[HSE06 on r2SCAN geometries] InGaZnO4 in the amorphous state, O atom (bonded to 2 Ga and 1 Zn; to 1 In, 2 Ga and 1 Zn without the defect; 2.80 Å from the defect) at an O vacancy (charge 0; the missing O was bonded to 1 In, 1 Ga and 1 Zn; nearest metals In at 1.6 Å, Ga at 1.6 Å, Zn at 2.7 Å, Zn at 3.1 Å and Ga at 3.4 Å) (remark: such values missed their lab check; a learned potential made the glass): nuclear quadrupole coupling constant C_Q of ¹⁷O = -3.95 MHz